Computed values

Calculations on oxygen vacancy in amorphous indium–gallium–zinc oxide (In:Ga:Zn atomic ratio 2:1:2) (avg. over O sites with 1 O–In, 1 O–Ga and 1 O–Zn bonds) with r2SCAN (remark: a learned potential made the glass; not checked against measurements) yield a relative energy with respect to the average oxygen site, charge +2 of 0.08 eV.
Calculations on the decomposition of adsorbed SiHCl2 to adsorbed SiCl2 and adsorbed H on the silicon-terminated (10-11) face of hexagonal MoSi2 with optB88-vdW//rev-vdW-DF2 (remark: not checked against measurements) yield a surface reaction energy ΔE, each adsorbate in its own cell of -0.74 eV.
Calculations on the N_i defect in cubic Os-Al compound OsAl (space group Pm-3m) with RPBE (remark: not checked against measurements) yield a formation energy relative to the most stable N site in the extreme Os-rich limit, where a native defect has zero formation energy of 0.00 eV, a formation energy relative to the most stable N site in the extreme Al-rich limit, where a native defect has zero formation energy of 0.00 eV and a relative formation energy of N (most stable site = 0) at chemical potentials midway between the two limits of 0.00 eV.
Calculations on the protolytic elimination of HCl from GeCl4 + HCOOH to form GeCl3OCHO in the gas phase with ωB97X-D3(BJ) yield a ΔS‡ (298 K, 1 bar, singlet path, vs. separated reactants) of -161.7 J/(mol K) and a zero-point vibrational energy contribution to the enthalpy of activation from separated reactants along the singlet path of -8.8 kJ mol⁻¹.